Calculated properties

monoclinic Li2SO4, at 300 K by r2SCAN => frequency at 50% cumulative lattice thermal conductivity for 100 nm grains 72 cm⁻¹, frequency at 90% cumulative lattice thermal conductivity for 100 nm grains 167 cm⁻¹
InPt6Ta (space group P4/mmm) by r2SCAN => EFG Vzz (Ta) -1.90 ×10²¹ V/m², Ta quadrupolar coupling constant CQ (absolute value) 146 MHz, Ta NQR frequency ν_NQR (highest line) 31.2 MHz
SC16 GaAs (space group Pa-3) by HSE06 + spin-orbit coupling => thermoelectric power of the undoped crystal at room temperature -74 μV K⁻¹, thermoelectric power of the undoped crystal at 600 K -71 μV K⁻¹, thermoelectric power of the undoped crystal at 900 K -69 μV K⁻¹
Ag2CdSnTe2Se2 (space group Fmm2) by GW (G0W0 from HSE06) => calculated minimum direct band gap 0.71 eV
PdCa4N2 (space group Cmcm), missing nitrogen atom (VN) by HSE06 (remark: further charges may be stable) => double donor level (+2/+1) above Ev 0.18 eV, double donor level (+2/+1) below Ec 0.58 eV
monoclinic Cu2SiS3 (space group Cc) by r2SCAN => switching energy barrier ΔE (upper limit) 137 meV/atom, upper limit on the depth of the polar energy well 96.1 meV/atom, upper bound on the ideal switching field 96.6 MV/cm
Mo0.375Hf0.625O2 (space group P2_1/c), random solid solution by r2SCAN => average magnitude of the local Mo spin moment (atomic spheres) 1.03 μ_B
MnCuTeS (space group R3m) by r2SCAN => root-mean-square displacement of Cu along one axis at 0 K 0.052 Å, root-mean-square displacement of Mn along one axis at 0 K 0.053 Å, root-mean-square displacement of Te along one axis at 0 K 0.042 Å, root-mean-square displacement of S along one axis at 0 K 0.055 Å